{"compound": "4H-silicon carbide", "system": "tantalum interstitial (Ta_i), μ_tot(q = +2) = 1 μB, μ_tot(q = +1) = 0 μB", "method": "r2SCAN meta-GGA", "remark": "other motions may carry the capture; such barriers missed their lab check, and real ones can be far lower", "Marcus barrier for electron capture in charge state +2 [eV]": 0.89}
{"compound": "monoclinic HfO2", "space_group": "P21/c", "system": "Mn on Hf's site, net spin 3 μB at charge 0 and 4 μB at charge -1", "method": "DD-r²SCAN", "remark": "the host also self-traps holes; such barriers missed their lab check, and real ones can be far lower", "Marcus barrier for hole capture in charge state -1 [eV]": 0.15}
{"compound": "low quartz (silica)", "system": "boron replacing silicon (B_Si), μ_tot(q = 0) = 1 μB, μ_tot(q = -1) = 0 μB", "method": "HISS", "remark": "one vibration describes it poorly; the carrier changes its orbital on the way; such barriers missed their lab check, and real ones can be far lower", "Marcus barrier for electron capture in charge state 0 [eV]": 2.03, "Marcus barrier for hole capture in charge state -1 [eV]": 0.02}
{"compound": "diamond cubic silicon", "system": "scandium substitutional (Sc_Si), μ_tot(q = 0) = 1 μB, μ_tot(q = -1) = 0 μB", "method": "HISS", "remark": "such barriers missed their lab check, and real ones can be far lower", "Marcus barrier for hole capture in charge state -1 [eV]": 0.05}